Simulation summary

Within WC, cubic MgTiPtCu (F-43m) is found to have a mean atomic volume of 14.9 A^3/atom.
orthorhombic MgZn4S4Se (Imm2) was studied in HISS+SOC, where its computed Eg^dir equals 3.559 eV.
rhombohedral Sc2Rh3In2 (R-3m) was studied in PBEsol+DMFT, where its largest long-lived d-shell local moment in the paramagnetic state equals 0.027 Bohr magnetons, its maximum short-time (τ = 0) d-shell moment equals 1.177 Bohr magnetons and its quasiparticle mass enhancement factor m*/mb equals 1.040.
SiGe (P-3m1) (+1.5% biaxial strain in the (0001) plane) was studied in BEEF-vdW, where its E_strained − E_unstrained equals 5.300 meV per atom and its avg. in-plane stress (+ = tension) equals 2.586 GPa.
Within r2SCAN meta-GGA, monoclinic Ba4Sr6PdPt (C2/m) is found to have an average distance from Pd to its 6 nearest neighbors of 3.046 Å and an average distance from Pt to its 6 nearest neighbors of 3.002 Å.
orthorhombic Cu2SiSe3 (Imm2) was studied in r2SCAN meta-GGA, where its mean atomic volume equals 20.7 A^3/atom.
orthorhombic Ga3AlP3Sb (Amm2) was studied in WC, where its computed electronic band gap equals 0.38 eV.
Within DFT-LDA, tetragonal HfIr2B2 (I4/mmm) is found to have a density of states within about 0.2 eV of the Fermi energy of 0.257 states/eV per atom.